Computed values

monoclinic Ba4Bi2O (space group P2_1/m), neutral vacancy on the O sublattice, 28-atom cell
functional: PBEsol+D3
net spin magnetisation per cell: 0.000 μ_B
maximum spin magnetic moment on a single atom: 0.000 μ_B

(11-20) trigonal CdMg2Se4Zn surface (space group P3m1), 4.2 Å film
functional: r²SCAN
computed Eg: 3.20 eV

monoclinic Br2Cl2I2Rb2Te (space group C2/m)
functional: r²SCAN
remark: doubtful
electron band mass: 0.58 m_0

V2MoRu (space group P4/mmm), neutral V vacancy, 32-atom cell, from the pure elements
functional: LDA
remark: doubtful: it includes the strain energy of another functional's geometry
defect formation energy: 3.46 eV

monoclinic At4MgSn (space group C2/m), sheet, 1 layer
functional: r2SCAN+D3(BJ)
EA: 3.29 eV

rhombohedral S5SeTeZn7 (space group R3m), neutral S self-interstitial, 42-atom cell, from the pure elements
functional: PET-OMat-S (machine-learned potential)
defect formation energy: 1.08 eV

monoclinic Br4HgInPbTl (space group Cm)
functional: GGA-PBEsol
Debye temperature (elastic): 112.1 K
reciprocal of the direction-averaged inverse hole effective mass: 0.518 m_0
maximum zone-centre phonon frequency ω_max of the modelled cell: 129.4 cm-1

(010) orthorhombic GaNaO2 surface (space group Pna2_1), 7.2 Å film
functional: HSE03
IP: 6.66 eV

(11-20) 15R-SZn surface (space group R3m), 5.7 Å film
functional: r²SCAN
IP: 6.38 eV
observed: SZn (phase not stated): ionisation energy = 7.5 eV

TlCdBr3 (space group Pnma), (010) surface, 8.2 Å film
functional: HSE06
remark: doubtful: a label or description may not fit the structure that was computed
computed Eg: 4.60 eV

monoclinic ordered SnS1.5Te0.5 (space group Pm), Bi atom occupying a Sn lattice site (site 2 of 4), 1 in 8
functional: rev-vdW-DF2
density of states N(E) averaged over approximately EF ± 0.4 eV: 0.235 states/eV per atom

Sc2PdZn5 (space group P21/m), Hf substituting for Sc (10-fold site), 1 in 8
functional: r²SCAN
density of states N(E) averaged over approximately EF ± 0.4 eV: 0.424 states/eV per atom